First-principles data

According to DFT-LDA, Ta2Mo [Cmcm] has a density of states within about 0.2 eV of the Fermi level of 0.830 states/eV per atom.
According to HISS+SOC, CuAsTe [P-3m1] has a density of states within about 0.2 eV of the Fermi level of 0.241 states/eV per atom.
At the HSE06 hybrid DFT level, Sr3AlO [Pm-3m] shows a density of states within about 0.2 eV of the Fermi level of 0.730 states/eV per atom.
At the r2SCAN meta-GGA level, PdCu2Al3 [P4/mmm] shows a density of states within about 0.2 eV of the Fermi level of 0.208 states/eV per atom, a Drude plasma energy (mean over directions) of 6.330 eV, a Drude plasma energy (in the basal plane) of 6.719 eV, a Drude plasma energy (along c) of 5.470 eV, a resistivity times mean free path, ρλ (mean over directions) of 12.21 10⁻¹⁶ Ω m² and a resistivity times mean free path, ρλ (in the basal plane) of 10.90 10⁻¹⁶ Ω m².
According to HSE06 hybrid DFT, BaHfP2 [R-3m] has a density of states within about 0.2 eV of the Fermi level of 0.086 states/eV per atom.
At the HSE06 hybrid DFT level, BaPdZn2Si [I4mm] (+3% shear strain between [110] and [001]) shows a density of states within about 0.2 eV of the Fermi level of 0.382 states/eV per atom, an energy relative to the unstrained cell of 1.790 meV/atom and a shear stress of 0.960 GPa.
At the HSE06 hybrid DFT level, YZrAl4 [F-43m] shows a density of states within about 0.2 eV of the Fermi level of 0.273 states/eV per atom.
According to HSE12, PtNiCuAl3 [P4mm] has a density of states within about 0.2 eV of the Fermi level of 0.182 states/eV per atom.
According to HSE06 hybrid DFT, NbWTiC3 [Cm] has a density of states within about 0.2 eV of the Fermi level of 0.483 states/eV per atom.
According to DFT (PBEsol), Ta2Nb2CN [Imm2] (on the lattice of Ta2Mo2CN) has a density of states within about 0.2 eV of the Fermi level of 0.737 states/eV per atom, a Drude plasma energy (mean over directions) of 4.077 eV and a resistivity times mean free path, ρλ (mean over directions) of 10.15 10⁻¹⁶ Ω m².
According to MS2, Ca2Au2PSb [P3m1] (at 4 GPa) has a density of states within about 0.2 eV of the Fermi level of 0.091 states/eV per atom.
At the r2SCAN+rVV10 level, NbF4 [I4/mmm] (+1% uniaxial strain along [100]) shows a density of states within about 0.2 eV of the Fermi level of 0.421 states/eV per atom, an energy relative to the unstrained cell of 1.135 meV/atom and a uniaxial stress, positive in tension of 2.909 GPa.